Calculated properties

## B3 aluminum phosphide, Fe at an interstitial site (Fe(i))
r2SCAN with HSE06 band edges results
remark: a lower state may be missing
zero-phonon line (ZPL) for electron capture at q = +2: 1.67 eV
lattice relaxation energy for electron capture by the +2 charge state: 0.20 eV
mean phonon energy E_ph for capture of an electron by the +2 charge state: 45 meV
Huang–Rhys factor S (lower bound, electron capture, q = +2): 4.4
classical electron capture barrier ΔE_b (initial charge +2): 2.72 eV
PL FWHM (300 K, electron capture, initial charge +2): 0.27 eV

## 3R-molybdenum disulfide, C substitutional on S (CS), Wyckoff 3a site, 3-fold coordinated by Mo, mean neighbour distance 2.40 Å
HSE06 results
zero-phonon line (ZPL) for electron capture at q = 0: 0.70 eV
lattice relaxation energy for electron capture by the 0 charge state: 0.19 eV
mean phonon energy E_ph for capture of an electron by the 0 charge state: 53 meV
Huang–Rhys factor S (lower bound, electron capture, q = 0): 3.5
classical electron capture barrier ΔE_b (initial charge 0): 0.35 eV
PL band maximum ħω_max for radiative capture of a CBM electron in charge state 0: 0.51 eV

## wurtzite CdS in P63mc, interstitial Fe
r2SCAN+rVV10 with HSE06 band edges results
remark: a lower state may be missing
zero-phonon line (ZPL) for hole capture at q = +1: 1.32 eV
reorganization energy for hole capture by the q = +1 defect: 0.59 eV
mean phonon energy ħω for hole capture at q = +1: 25 meV
lower bound to the Huang-Rhys S factor for hole capture at a centre in charge state +1: 23.3
classical barrier for nonradiative hole capture in charge state +1: 0.23 eV
luminescence band width at 300 K for capture of a hole by the defect with charge +1: 0.43 eV

## GeSi3 in P-4m2, tetragonal, Fe at an interstitial site (Fe(i)), ordered alloy
r2SCAN with HSE06 band edges results
remark: a lower state may be missing; this method missed its lab check on levels
zero-phonon line (ZPL) for electron capture at q = +1: 0.60 eV
lattice relaxation energy for electron capture by the +1 charge state: 0.13 eV
PL FWHM (300 K, electron capture, initial charge +1): 0.20 eV

## cubic boron arsenide in F-43m, cubic, Ta at an interstitial site (Ta(i))
HSE06 results
remark: a lower state may be missing; this method missed its lab check on levels
zero-phonon line (ZPL) for hole capture at q = 0: 1.00 eV
reorganization energy for hole capture by the q = 0 defect: 0.09 eV
peak emission energy E_em for hole capture at charge 0 (if radiative): 0.91 eV
luminescence band width at 300 K for capture of a hole by the defect with charge 0: 0.16 eV

## bixbyite yttrium oxide, W at an interstitial site (W(i))
HSE06 results
remark: a lower state may be missing; a charge may not be stable; this method missed its lab check on levels
zero-phonon line (ZPL) for hole capture at q = +2: 3.28 eV
reorganization energy for hole capture by the q = +2 defect: 0.90 eV
mean phonon energy ħω for hole capture at q = +2: 61 meV
lower bound to the Huang-Rhys S factor for hole capture at a centre in charge state +2: 14.9
classical barrier for nonradiative hole capture in charge state +2: 1.57 eV
peak emission energy E_em for hole capture at charge +2 (if radiative): 2.38 eV

## α-GeSe in Pnma, Ni on Ge's site
HSE06 results
remark: this method missed its lab check on levels
zero-phonon line (ZPL) for electron capture at q = 0: 0.75 eV
lattice relaxation energy for electron capture by the 0 charge state: 0.21 eV
mean phonon energy E_ph for capture of an electron by the 0 charge state: 17 meV
Huang–Rhys factor S (lower bound, electron capture, q = 0): 12.4
classical electron capture barrier ΔE_b (initial charge 0): 0.33 eV
PL band maximum ħω_max for radiative capture of a CBM electron in charge state 0: 0.54 eV

## h-boron nitride in P6_3/mmc, hexagonal, Sr substitutional on B (SrB)
r2SCAN+rVV10 with HSE06 band edges results
remark: this method missed its lab check on levels
zero-phonon line (ZPL) for electron capture at q = 0: 3.09 eV
lattice relaxation energy for electron capture by the 0 charge state: 0.62 eV
mean phonon energy E_ph for capture of an electron by the 0 charge state: 106 meV
classical electron capture barrier ΔE_b (initial charge 0): 2.43 eV
PL FWHM (300 K, electron capture, initial charge 0): 0.62 eV

## zinc blende boron phosphide, Y substitutional on B (YB)
r2SCAN with HSE06 band edges results
zero-phonon line (ZPL) for electron capture at q = +1: 1.01 eV
lattice relaxation energy for electron capture by the +1 charge state: 0.15 eV
mean phonon energy E_ph for capture of an electron by the +1 charge state: 53 meV
Huang–Rhys factor S (lower bound, electron capture, q = +1): 2.9
classical electron capture barrier ΔE_b (initial charge +1): 1.19 eV
PL FWHM (300 K, electron capture, initial charge +1): 0.24 eV

## HZO in Cmmm, orthorhombic, Gd substitutional on Zr (GdZr)
DD-RSH-CAM results
remark: a lower state may be missing; this method missed its lab check on levels
zero-phonon line (ZPL) for electron capture at q = 0: 5.15 eV
lattice relaxation energy for electron capture by the 0 charge state: 1.54 eV
mean phonon energy E_ph for capture of an electron by the 0 charge state: 47 meV
Huang–Rhys factor S (lower bound, electron capture, q = 0): 32.6
classical electron capture barrier ΔE_b (initial charge 0): 2.11 eV
PL band maximum ħω_max for radiative capture of a CBM electron in charge state 0: 3.60 eV

## 3C-silicon carbide, Er substitutional on Si (ErSi)
DD-RSH-CAM results
remark: this method missed its lab check on levels
zero-phonon line (ZPL) for electron capture at q = 0: 1.37 eV
lattice relaxation energy for electron capture by the 0 charge state: 0.52 eV
mean phonon energy E_ph for capture of an electron by the 0 charge state: 71 meV
Huang–Rhys factor S (lower bound, electron capture, q = 0): 7.3
classical electron capture barrier ΔE_b (initial charge 0): 0.34 eV
PL band maximum ħω_max for radiative capture of a CBM electron in charge state 0: 0.84 eV

## gallium phosphide, Co at an interstitial site (Co(i))
HSE06 results
remark: a lower state may be missing; this method missed its lab check on levels
zero-phonon line (ZPL) for hole capture at q = 0: 1.85 eV
reorganization energy for hole capture by the q = 0 defect: 0.54 eV
peak emission energy E_em for hole capture at charge 0 (if radiative): 1.31 eV
luminescence band width at 300 K for capture of a hole by the defect with charge 0: 0.40 eV

## rutile magnesium fluoride in P4_2/mnm, tetragonal, Zn at an interstitial site (Zn(i))
DD-RSH-CAM results
remark: a lower state may be missing; the guest may have taken a host atom's site; this method missed its lab check on levels
zero-phonon line (ZPL) for hole capture at q = +1: 10.30 eV
reorganization energy for hole capture by the q = +1 defect: 3.20 eV
mean phonon energy ħω for hole capture at q = +1: 49 meV
lower bound to the Huang-Rhys S factor for hole capture at a centre in charge state +1: 64.7
classical barrier for nonradiative hole capture in charge state +1: 3.93 eV
peak emission energy E_em for hole capture at charge +1 (if radiative): 7.10 eV

## In4AsP3 in P-43m, cubic, B substitutional on P (BP), ordered alloy
r2SCAN+rVV10 with HSE06 band edges results
zero-phonon line (ZPL) for hole capture at q = -2: 0.59 eV
reorganization energy for hole capture by the q = -2 defect: 0.22 eV
mean phonon energy ħω for hole capture at q = -2: 23 meV
lower bound to the Huang-Rhys S factor for hole capture at a centre in charge state -2: 9.8
classical barrier for nonradiative hole capture in charge state -2: 0.15 eV
luminescence band width at 300 K for capture of a hole by the defect with charge -2: 0.26 eV

## zircon-type ZrSiO4, Li at an interstitial site (Li(i))
DD-RSH-CAM results
remark: a lower state may be missing; this method missed its lab check on levels
zero-phonon line (ZPL) for hole capture at q = 0: 6.66 eV
reorganization energy for hole capture by the q = 0 defect: 0.95 eV
mean phonon energy ħω for hole capture at q = 0: 93 meV
lower bound to the Huang-Rhys S factor for hole capture at a centre in charge state 0: 10.2
classical barrier for nonradiative hole capture in charge state 0: 8.62 eV
peak emission energy E_em for hole capture at charge 0 (if radiative): 5.71 eV

## cristobalite-like germanium diselenide in I-42d, tetragonal, F substitutional on Se (FSe)
DD-RSH-CAM results
remark: this method missed its lab check on levels
zero-phonon line (ZPL) for electron capture at q = 0: 1.40 eV
lattice relaxation energy for electron capture by the 0 charge state: 0.70 eV
mean phonon energy E_ph for capture of an electron by the 0 charge state: 25 meV
Huang–Rhys factor S (lower bound, electron capture, q = 0): 28.2
classical electron capture barrier ΔE_b (initial charge 0): 0.17 eV
PL band maximum ħω_max for radiative capture of a CBM electron in charge state 0: 0.70 eV